Cu(111) with one in four surface atoms substituted by W | DFT-PBEsol (remark: the added element's arrangement is assumed) | d-band center of surface-layer Cu relative to the Fermi level: -3.04 eV | d-band center of surface-layer W relative to the Fermi level: -0.66 eV